formula & space group & case & functional & result \\
\hline
tetragonal HfNb$_{2}$Mo$_{3}$ & No. 123 & substitutional Sc on the Nb site (ScNb), 1 in 8 & r2SCAN meta-GGA & unit-cell edge length a 3.244 Å; unit-cell parameter c 9.841 Å; ⟨d$_{NN}$⟩ (dopant site, 8-fold coordination) 2.837 Å; lattice volume change on a per-atom basis 0.678 % \\
trigonal CdGa$_{2}$HfO$_{6}$ & No. 164 & (11$\bar{2}$0) face, 6.8 Å film & GGA-PBEsol & CBM depth below vacuum 3.97 eV \\
rhombohedral Hf$_{4}$TaC$_{5}$ & No. 166 & neutral Ta antisite on the Hf site (TaHf) (site 1 of 2), 30-atom cell & GGA-PBEsol & mean density of states in a window of roughly ±0.4 eV centred on E$_{F}$ 0.217 states/eV per atom \\
monoclinic ordered Ga$_{0.4}$Al$_{0.6}$As & No. 8 & (0 1 0) face, 4.0 Å film & vdW-DF3-opt2 & E$_{vac}$ − E$_{VBM}$ 5.63 eV \\